Relaxed structures from a DFT study of the gas-phase insertion SiH2I2 + GeH2 → GeH3SiHI2

They can include metastable forms and fragments. Learned potentials proposed many of the starting structures.

A free molecule (1 Ge, 4 H, 2 I and 1 Si atoms, singlet), relaxed in ωB97X-D3(BJ):
8
pbc="F F F"
Ge 0.561 -0.724 -0.869
H 2.01 -0.228 -0.802
H 0.504 -2.218 -0.52
H -0.004 -0.499 -2.279
Si -0.687 0.512 0.699
H -2.12 0.157 0.773
I -0.538 2.852 0.11
I 0.275 0.148 2.887
